{"formula": "SrSnC", "sg": "P4/nmm", "xc": "TM", "cell volume per atom [Å3/atom]": 22.5}